Computed values

Crystal & Case & Method & Remark & Result \\
\hline
otherwise H-covered Si(110) & band of the Si-H stretch of SiH bonded to three Si (2 modes per cell) at the reacting site before the step Si2H5* → SiH* + SiH4(g) (at two bonded surface atoms (Si-Si2H5 and Si-H)), 1.3 nm² cell & DFT (PBEsol) & - & average length of the bonds undergoing the stretching vibration 1.508 Å \\
a-SiO$_{2}$ (4.1 OH/nm²) & band of the Si-H stretch of SiH2 bonded to two O (2 modes per cell) at the reacting site after the step O-H* + O-SiH3* → (O)2SiH2* + H2 (earlier: SiH3(NiPr2) binds at O-H and loses NiPr2 as HNiPr2), simulation cell of 1.5 nm² & r²SCAN+rVV10 & one small patch, and a learned potential made the glass; the product may have lower forms & average length of the bonds undergoing the stretching vibration 1.471 Å; Cartesian spring constant between the bonded atoms along the internuclear axis 17.6 eV/Å² \\